Simulation summary

Hf2AgCd in P4mm, +3% biaxial strain in the (001) plane by PBEsol => volume per atom 20 Å^3/atom